First-principles data

zero-bias junction of w-Al<sub>0.67</sub>Sc<sub>0.33</sub>N(0001) with Ti-terminated TiN(111) on both sides, N = 8 cation planes, zigzag-chain ordered alloy, rock-salt TiN electrodes strained to the film, abrupt, single domain, Pt monolayer in place of the first-plane electrode metal at the top interface, polarization pointing away from the bottom interface by LDA on r2SCAN+rVV10 geometries (remark: not checked against measurements; the electrode is strained by up to 5.6%; an electrode reconstructed) => top-interface electron barrier change from the unmodified interface 0.49 eV
reaction TaCpN* → Ta(Cp)* + N* on N-terminated ε-TaN(10-11) by r2SCAN+rVV10//rev-vdW-DF2 (remark: the same calculation in rev-vdW-DF2 missed its lab check; the saddle has no imaginary mode on a rigid slab) => activation energy from the adsorbed reactant 1.09 eV